Simulation summary

| crystal | symmetry | case | theory | remark | result |
|---|---|---|---|---|---|
| ordered Mg0.25Cd0.75Te | Fmm2 | - | HSE06 | - | unit-cell parameter a 9.241 Å; length of lattice vector b 9.242 Å; c-axis lattice parameter 13.07 Å; density ρ 5.187 g/cc; mean nearest-neighbor separation 2.813 Å |
| ordered Zr0.5Ti0.5C | P-3m1 | - | LDA | - | atomic volume 11.1 A^3/atom |
| LaIrGa2 | Cmcm | - | PBEsol | - | bulk modulus K 104 GPa |
| CaCdAs | C2/m | - | HISS | - | average electron effective mass 0.30 m₀ |
| Mn2Ti2CSi2 | I4/mmm | on the lattice of Mn2Zr2CSi2 | r2SCAN | doubtful | elastic stiffness coefficient c44 52.64 GPa; ν_VRH 0.206; polycrystalline P-wave velocity 6.771 km s⁻¹; polycrystalline transverse sound velocity 4.119 km s⁻¹; Debye temperature derived from elastic moduli 561.6 K |
| Sr2ZrSnO6 | Fm-3m | - | r2SCAN+rVV10 | - | ΔHf -3.13 eV atom⁻¹ |
| BaMg2LaCu | P4/mmm | - | HSE06 | - | electronic DOS in a window of about ±0.2 eV centered on the Fermi energy 0.527 states/eV per atom |
| Ca2Sn4Se3S3 | P2/m | - | HSE06 | - | ΔHf -0.95 eV atom⁻¹ |